DFT results

| crystal | symmetry | case | method | remark | highest zone-center phonon [cm-1] |
|---|---|---|---|---|---|
| Ag1 Pd1 Rh1 Ta1 | Pmmm | - | r2SCAN meta-GGA | without LO-TO splitting | 225 |
| Ag1 H6 In1 Ru1 | P312 | lattice fixed to that of KInRuH<sub>6</sub> | MACE-MPA-0 (machine-learned potential) | doubtful: a control may not isolate what it is meant to, or may not be quite as described; without LO-TO splitting | 1823 |
| I2 O2 Pb2 Sr1 | C2/m | (001)-plane biaxial strain: +3%, cell clamped out of plane | rVV10 | without LO-TO splitting | 381 |
| Mg2 Pb2 S5 Sn1 | R3m | uniaxial [0001] strain of -1.2% | r2SCAN meta-GGA | without LO-TO splitting | 324 |